Calculated properties

Formula, Method, Remark, Thermodynamic threshold energy at 0 K [eV]
gas-phase dissociative electron attachment e⁻ + GeMe3(SiH3) → GeMe3 + SiH3⁻, r²SCAN-D4//ωB97X-D3(BJ), not checked against measurements, 1.69